{"formula": "the Wulff shape of rock salt (Fm-3m) MgO", "case": "bare, built from the faces (100), (110), (210)", "xc": "r2SCAN+rVV10", "remark": "not checked against measurements", "area share of the (100) faces [%]": 100, "area share of the (110) faces [%]": 0.0, "area share of the (210) faces [%]": 0.0}